## cubic Al4Mn4WCr3Mo4 (P-43m, cubic)
TM results
electronic density of states near the Fermi level (within about 0.4 eV): 0.652 states/eV per atom
near-EF spin polarization: -66.90 %
maximum spin magnetic moment on a single atom: 1.466 μB

## Fe3MnNi8 (C2/m)
MACE-MPA-0 (machine-learned potential) results
volume: 11.3 Å³/atom

## CaSn2Bi2 (R-3m), -1% biaxial strain in the (10-10) plane
r²SCAN results
lattice parameter a: 4.550 Å
lattice constant c: 27.14 Å
density ρ: 7.182 g/cc
average nearest-neighbor distance ⟨dNN⟩: 3.079 Å
shortest bond length from Bi to its first coordination sphere: 3.032 Å
maximum distance from Bi to its first-shell neighbors: 3.277 Å

## HgGa2SSe3 (P1)
PET-OMat-S+D3(BJ) (machine-learned potential) results
volume: 24.8 Å³/atom

## Sc4SnSb2Se (I-42m)
MACE-MPA-0 (machine-learned potential) results
volume: 34.4 Å³/atom

## Ga3B3P2Sb4 (Cm)
PET-OMAD-S (machine-learned potential) results
volume: 19.7 Å³/atom

## tetragonal PdTa2O6 (palladium tantalum oxide) (P42/mnm, tetragonal)
DFT-LDA results
remark: doubtful: it includes the strain energy of another functional's geometry
E_form: -2.48 eV/atom

## monoclinic ordered Sn0.5Ge0.5Se (C2/m, monoclinic)
SCAN results
remark: doubtful: it includes the strain energy of another functional's geometry
energy relative to the C2/m ordering: -4.171 meV/atom